[r²SCAN] orthorhombic Au1 Mg1 Rb1 S2 [Cmme]: softest optical mode frequency at q = 0 (negative if unstable) = 21.44 cm⁻¹, mean electronic dielectric constant ε∞ = 4.307, orientationally averaged refractive index in the long-wavelength limit = 2.075
[LDA] cubic Al1 Co2 Ga1 [Fm3̄m]: softest optical mode frequency at q = 0 (negative if unstable) = 232.7 cm⁻¹
[HSE06] cubic Au1 Ca3 N1 [Pm3̄m], +1.2% uniaxial strain along [001]: softest optical mode frequency at q = 0 (negative if unstable) = 68.08 cm⁻¹
[BEEF-vdW] tetragonal Ca1 Sb1 Sr1 [I4/mmm], at 4 GPa: softest optical mode frequency at q = 0 (negative if unstable) = 64.95 cm⁻¹
[BEEF-vdW] cubic In1 Pt1 Ti1 Zn1 [F4̄3m], on the lattice of TiNiZnIn: softest optical mode frequency at q = 0 (negative if unstable) = 125.4 cm⁻¹
[PET-MAD-S 1.6 (machine-learned potential)] cubic Si1 Zn4 [Im3̄m]: softest optical mode frequency at q = 0 (negative if unstable) = -49.46 cm⁻¹
[PET-MAD-S 1.6 (machine-learned potential)] monoclinic Mg3 S1 Te4 Zn2 [Cm]: softest optical mode frequency at q = 0 (negative if unstable) = 44.06 cm⁻¹
[BEEF-vdW] NiSe [R-3m]: softest optical mode frequency at q = 0 (negative if unstable) = 98.31 cm⁻¹
[r²SCAN] cubic Cu1 Te4 Zn3 [P4̄3m], +2% biaxial strain in the (110) plane, other dimensions held: softest optical mode frequency at q = 0 (negative if unstable) = 61.04 cm⁻¹
[PBE0] tetragonal Be1 Cd1 O4 Zn2 [I4̄2m]: softest optical mode frequency at q = 0 (negative if unstable) = 126.8 cm⁻¹
[HSE06] CsCl-type CoSi [Pm-3m], -0.5% uniaxial strain along [001]: softest optical mode frequency at q = 0 (negative if unstable) = 277.0 cm⁻¹
[PBEsol] BaCa2Br6 [P-31m], +1.2% uniaxial strain along [0001]: softest optical mode frequency at q = 0 (negative if unstable) = 21.75 cm⁻¹